third transition state in the aqueous cleavage of the Si-B bond of Si(OH)3-BH3⁻ (a cluster model of boron-doped silicon) by F⁻, 3 further explicit waters, etchant at 1 mol/L, dissociative path; at this point: Si-F forms | ωB97M-V/SMD//B3LYP-D4 (remark: continuum solvation is poor at so high a charge) | Si(central)–B(leaving) Wiberg index: 0.13 | IAO charge on the central Si atom: 1.82 e | leaving B atom charge (IAO): -0.34 e | forming-bond Si–F Wiberg index: 0.16